Calculated properties

Sb<sub>3</sub>SiSe<sub>6</sub> (No. 146) by r2SCAN, for the best-conducting or the mean polarisation (remark: above a zero of ε1 at 0.44 eV that is too damped to count) → energy ħω_pl of the lowest plasma resonance (highest-conductivity or mean polarisation) 17.61 eV
Nd2Mg (Cmcm) by r2SCAN, for the best-conducting or the mean polarisation (remark: above a zero of ε1 at 1.14 eV that is too damped to count) → energy ħω_pl of the lowest plasma resonance (highest-conductivity or mean polarisation) 10.88 eV
Y<sub>4</sub>TeS<sub>2</sub> (No. 166) by r2SCAN+rVV10, for the best-conducting or the mean polarisation (remark: above a zero of ε1 at 2.75 eV that is too damped to count) → energy ħω_pl of the lowest plasma resonance (highest-conductivity or mean polarisation) 16.07 eV
Ca3NiSn3 (C2/m) by r2SCAN+rVV10, for the best-conducting or the mean polarisation (remark: above a zero of ε1 at 1.28 eV that is too damped to count) → energy ħω_pl of the lowest plasma resonance (highest-conductivity or mean polarisation) 12.95 eV